{"formula": "Li2NpZr2S6", "sg": "C2/m, no. 12", "xc": "r2SCAN", "Fermi-level DOS projected onto Np 6d orbitals (per eV per Np atom)": 0.53, "Fermi-level DOS projected onto Np 5f orbitals (per eV per Np atom)": 0.15, "Fermi-level DOS projected onto Zr 4d orbitals (per eV per Zr atom)": 1.09, "Fermi-level DOS projected onto S 3p orbitals (per eV per S atom)": 0.095}
{"formula": "Zr2TiBi", "sg": "P4/mmm, no. 123", "xc": "r2SCAN", "Fermi-level DOS projected onto Zr 4d orbitals (per eV per Zr atom)": 0.72, "Fermi-level DOS projected onto Ti 3d orbitals (per eV per Ti atom)": 0.59, "Fermi-level DOS projected onto Bi 6s orbitals (per eV per Bi atom)": 0.009, "Fermi-level DOS projected onto Bi 6p orbitals (per eV per Bi atom)": 0.043}
{"formula": "WNi12Ga3", "sg": "P4/mmm", "xc": "r2SCAN", "Fermi-level DOS projected onto W 5d orbitals (per eV per W atom)": 0.35, "Fermi-level DOS projected onto Ni 3d orbitals (per eV per Ni atom)": 0.38, "Fermi-level DOS projected onto Ga 4s orbitals (per eV per Ga atom)": 0.028, "Fermi-level DOS projected onto Ga 4p orbitals (per eV per Ga atom)": 0.11}
{"formula": "Hf2ZrPd3", "sg": "P4/mmm, no. 123", "xc": "r2SCAN", "Fermi-level DOS projected onto Hf 5d orbitals (per eV per Hf atom)": 0.95, "Fermi-level DOS projected onto Zr 4d orbitals (per eV per Zr atom)": 1.26, "Fermi-level DOS projected onto Pd 4d orbitals (per eV per Pd atom)": 0.24}
{"formula": "NbNi5Pt6", "sg": "Cmmm, no. 65", "xc": "r2SCAN", "Fermi-level DOS projected onto Nb 4d orbitals (per eV per Nb atom)": 0.34, "Fermi-level DOS projected onto Ni 3d orbitals (per eV per Ni atom)": 1.12, "Fermi-level DOS projected onto Pt 5d orbitals (per eV per Pt atom)": 0.47}
{"formula": "Ba2CaYTe4", "sg": "P2/m", "xc": "r2SCAN+rVV10", "Fermi-level DOS projected onto Ba 5d orbitals (per eV per Ba atom)": 0.45, "Fermi-level DOS projected onto Ca 3d orbitals (per eV per Ca atom)": 0.18, "Fermi-level DOS projected onto Y 4d orbitals (per eV per Y atom)": 0.89, "Fermi-level DOS projected onto Te 5s orbitals (per eV per Te atom)": 0.002, "Fermi-level DOS projected onto Te 5p orbitals (per eV per Te atom)": 0.038}
{"formula": "Y2Cu4Ga3Si", "sg": "P-4m2, no. 115", "xc": "r2SCAN", "Fermi-level DOS projected onto Y 4d orbitals (per eV per Y atom)": 0.75, "Fermi-level DOS projected onto Cu 3d orbitals (per eV per Cu atom)": 0.12, "Fermi-level DOS projected onto Ga 4s orbitals (per eV per Ga atom)": 0.046, "Fermi-level DOS projected onto Ga 4p orbitals (per eV per Ga atom)": 0.43, "Fermi-level DOS projected onto Si 3p orbitals (per eV per Si atom)": 0.24}
{"formula": "FeCo2", "sg": "Cmmm", "xc": "r2SCAN", "Fermi-level DOS projected onto Fe 3d orbitals (per eV per Fe atom)": 0.49, "Fermi-level DOS projected onto Co 3d orbitals (per eV per Co atom)": 0.62}